Computed values

Compound & Symmetry & System & Method & Cell volume per atom [Å³ per atom] \\
\hline
CsK$_2$ & P6$_3$/mmc, hexagonal & ε$_{biax}$ = -1% in the (0001) plane & MACE-MPA-0 (machine-learned potential) & 86 \\
In$_5$ScN$_6$ & P31m, trigonal & - & PET-OMat-S (machine-learned potential) & 16 \\